DFT results

lithium copper oxide (Li5CuO3) (Cmme, no. 67) by r2SCAN => atomic volume 9 Å³/atom